Simulation summary

Na3Cr4O12 (space group R3)
functional: DFT-r2SCAN
calculated smallest direct band-gap energy E$_{g}$,dir: 1.57 eV